First-principles data

TaIr (P4/mmm)
functional: DFT-PBE
minimum optical phonon frequency ω_min at the Γ point (imaginary modes negative): 119.1 cm^-1

Pb2BiTaO6 (No. 25)
functional: DFT-PBE
harmonic average of the effective mass of holes over crystal directions: 1.305 m0

ordered Cd0.5Zn0.5Te (No. 115), under biaxial strain of -1.2% in the (110) plane
functional: DFT-PBE
electron band mass: 0.08 m0

Ga3AlN4 (Cm), +1% biaxial strain in the (001) plane
functional: HSE06@PBE
calculated energy gap: 3.3 eV
observed: Al0.25Ga0.75N (alloy): optical gap 4.2 eV (film, nanostructure, 10 K, approximate absorption edge, waveguide layer in GaN quantum dot heterostructure, photoluminescence excitation)

Mg2TiGeO6 (No. 146), under biaxial strain of -1.6% in the (10-10) plane
functional: DFT-PBE
electron band mass: 1.41 m0

Sr2HfTiO6 (No. 38), +2.4% uniaxial strain parallel to [100]
functional: DFT (r2SCAN)
maximum distance from Sr to its first-shell neighbors: 2.993 Å
average strain perpendicular to the loading direction: -0.597 %

ordered SnS0.5Se0.5 (No. 166), external pressure of 0.5 GPa
functional: PET-OMAD-S (machine-learned potential)
V/N: 25 A^3/atom

hexagonal Sb4GeTe7
functional: hybrid DFT (HSE06)
calculated energy gap: 0.5 eV
observed: Sb4GeTe7 (amorphous): optical gap 0.5 eV (film, optical transmission)

RuCo (No. 166)
functional: DFT-PBEsol
remark: not the ground state
net magnetic moment μ: 0.3 Bohr magnetons per atom

La3Ti2N3O4 (No. 119), external pressure of 12 GPa
functional: DFT-PBEsol
a-axis lattice constant: 3.830 Å
lattice parameter c: 20.11 Å
density: 6.962 g cm⁻³
mean nearest-neighbor separation: 2.090 Å
shortest N–neighbor distance in the first coordination shell: 1.890 Å
maximum distance from N to its first-shell neighbors: 1.919 Å

Al8PAs7 (Pm)
functional: GFN1-xTB (tight binding)
bulk modulus K: 68 GPa

fcc gold
functional: DFT-PBE
DOS within ~0.2 eV of E_F: 0.291 states/eV per atom
average electron speed at the Fermi level: 13.29 10⁵ m/s
isotropic shear modulus μ (Hill approximation): 18.61 GPa
E_VRH: 53.47 GPa
elastic constant C11: 154.8 GPa
elastic constant C12: 132.9 GPa
observed: shear modulus 27 GPa (fcc), Young's modulus 77 GPa (298 K, commercially pure), C11 194 GPa (single crystal), C12 157 GPa (fcc)